r2SCAN+rVV10 run on cotunnite HfO2 (Pnma), (010) surface, 8.2 Å film finished: electron affinity (EA) = 2.9 eV; vs expt.: HfO2 (phase not stated): electron affinity 2.5 eV
r²SCAN run on Zr2Ni2GaSb (110) (No. 122), 4.2 Å film finished: specific surface energy = 1.9 J/m^2